DFT results

trigonal Ni3Cu2Al in P-3m1, trigonal, (0001) face, 18.5 Å film
functional: DFT-HSE06
average DOS within approximately ±0.2 eV of the Fermi level: 0.368 states/eV per atom

hexagonal TiTaAlC in P-6m2, hexagonal, neutral Ta-on-Al antisite (Ta_Al) (next to 6 Al and 6 Ta), 32-atom cell, from the pure elements
functional: DFT-PBEsol
formation enthalpy: 1.57 eV

tetragonal Y2AuAg3 in P4mm, tetragonal, (110) face, 10.4 Å film
functional: DFT-r2SCAN
mean distance to the closest neighbouring atom: 2.938 Å
film thickness measured between the outermost atomic centers: 8.109 Å
minimum nearest-neighbour distance: 2.889 Å

Au6Ag5Sn, (010) film, about 9 Å thick ({11-20} on the underlying hexagonal axes), with Pd for the outermost Ag
functional: DFT-PBEsol
calculated band gap: 0.00 eV